First-principles data

| Compound | Symmetry | System | Functional | Work function [eV] |
|---|---|---|---|---|
| Lu3Os2Ga9 | Immm | (100) surface | r2SCAN | 4.38 |
| hexagonal Lu2In | P6_3/mmc | (10-10)-oriented surface | r2SCAN | 3.61 |